## perovskite RbMnF3 in Pm-3m
DFT-PBEsol results
a-axis lattice constant: 4.207 Å
crystal density: 4.403 g/cm^3
mean nearest-neighbour distance: 2.278 Å
observed: a = 4.25 Å (cubic, X-ray diffraction), density 4.3 g/cm³ (298 K, X-ray density)